Relaxed structures from a DFT study of an O vacancy holding one H in amorphous In-Ge oxide (In:Ge = 5:1)

They can include metastable forms and reference structures, such as a clean host or a free molecule. Learned potentials proposed many of the starting structures, and made any amorphous part.

A periodic cell (Ge10HIn50O94, charge +1), relaxed in HSE06:
155
Lattice="12.6658 0 0 0 12.6658 0 0 0 12.6658" pbc="T T T"
O 0.254 0.687 0.114
Ge 8.201 4.998 0.066
O 9.107 6.49 0.108
In 3.199 2.252 0.247
O 3.434 5.255 0.181
O 7.101 9.477 0.22
Ge 8.793 9.899 0.198
O 4.706 8.119 0.425
O 3.078 0.101 0.481
O 8.842 11.645 0.499
O 10.364 1.512 0.566
In 10.872 12.209 0.614
In 12.26 2.53 0.702
O 6.553 5.35 0.679
In 0.181 8.589 0.858
O 11.578 6.878 1.012
O 2.415 9.709 0.979
O 8.644 3.687 1.145
In 1.34 11.751 1.058
O 6.414 12.6 1.171
O 1.816 3.345 1.337
O 9.801 9.278 1.447
O 12.195 10.818 1.418
In 6.771 2.506 1.524
O 4.752 2.187 1.565
Ge 2.761 4.845 1.77
In 6.097 8.839 1.898
In 9.632 7.296 2.017
In 4.537 0.189 2.183
O 1.579 5.998 2.332
O 11.752 3.479 2.462
In 12.231 5.533 2.483
O 4.656 10.466 2.549
In 8.021 12.06 2.535
Ge 3.011 9.841 2.631
In 6.12 5.61 2.849
O 7.611 7.426 2.773
O 7.903 1.418 2.941
O 4.037 4.647 2.947
O 4.97 7.355 2.911
O 0.195 8.641 2.923
O 10.194 5.594 3.068
O 1.891 11.082 3.125
O 10.143 11.884 3.094
H 12.05 2.982 3.243
O 6.929 3.776 3.279
In 9.06 3.848 3.276
O 2.872 0.91 3.378
In 11.373 10.068 3.416
O 7.228 10.211 3.385
O 3.023 8.636 3.857
O 10.193 8.287 3.979
O 5.616 0.022 4.079
In 1.307 7.425 4.246
In 1.029 1.537 4.263
In 8.235 8.715 4.44
In 10.46 0.636 4.636
O 12.551 5.948 4.553
Ge 4.425 7.35 4.601
O 9.803 2.573 4.678
In 5.49 10.649 4.697
In 6.882 1.67 4.772
O 5.595 5.891 4.962
O 1.851 3.417 5.14
In 3.796 4.291 5.085
O 8.724 5.133 5.148
In 10.559 6.295 5.148
O 3.025 6.405 5.125
O 12.187 11.02 5.144
In 3.744 0.546 5.217
O 8.38 0.034 5.296
In 1.633 10.764 5.265
O 4.806 2.314 5.361
O 5.303 8.619 5.448
O 3.695 11.151 5.569
O 1.121 8.812 5.852
O 1.726 0.198 5.992
O 7.968 7.813 6.228
O 9.543 10.287 6.22
In 7.168 5.809 6.378
O 6.762 10.613 6.404
O 7.284 2.689 6.537
In 9.254 3.508 6.538
In 0.554 4.218 6.491
O 11.138 4.477 6.503
Ge 8.269 11.481 6.542
O 11.203 0.633 6.579
O 10.909 7.355 6.923
O 4.477 4.429 7.095
In 11.379 11.331 7.076
In 6.306 8.694 7.388
In 5.229 2.506 7.463
In 1.236 7.684 7.538
O 6.149 0.453 7.636
O 0.484 5.839 7.768
In 9.603 8.611 7.773
O 8.567 5.166 7.877
O 3.305 7.711 7.894
O 0.786 2.591 7.952
In 1.878 0.403 8.084
O 6.176 6.655 8.085
O 8.812 12.137 8.085
O 3.431 1.777 8.215
O 9.583 2.365 8.243
In 10.983 5.723 8.272
In 11.555 1.852 8.37
In 7.861 1.354 8.548
In 4.248 5.95 8.485
O 7.925 9.131 8.681
O 10.844 10.162 8.735
O 3.187 11.509 8.873
O 12.638 12.415 8.852
O 1.138 9.115 9.04
O 5.333 9.662 8.999
In 5.376 11.783 8.951
In 3.249 9.32 9.214
O 6.316 2.612 9.287
O 11.353 3.999 9.361
In 2.347 2.995 9.535
O 2.765 5.021 9.516
In 7.792 5.862 9.649
O 9.862 6.855 9.683
In 9.332 11.397 10.021
In 12.4 10.056 10.219
O 1.721 1.018 10.378
O 7.193 11.279 10.384
O 11.648 1.69 10.512
O 5.718 4.873 10.505
O 8.565 0.855 10.607
In 7.001 9.195 10.554
O 4.989 0.057 10.784
Ge 0.059 0.266 10.801
Ge 5.665 3.14 10.807
Ge 12.232 4.282 10.805
O 3.675 7.348 10.825
O 12.539 6.019 10.872
O 6.878 7.21 10.934
In 3.06 12.072 11.022
O 3.959 2.773 11.085
O 8.486 4.321 11.133
O 11.165 11.794 11.118
O 1.159 3.71 11.229
In 2.044 5.903 11.25
O 9.173 9.578 11.2
O 3.442 9.967 11.21
O 1.014 11.394 11.345
In 9.703 2.414 11.444
In 10.793 7.078 11.549
O 11.832 8.834 11.733
In 6.806 0.121 11.807
In 5.237 6.35 11.964
O 6.627 2.344 12.056
O 11.208 3.893 12.182
Ge 3.235 8.565 12.236
O 1.727 7.653 12.424
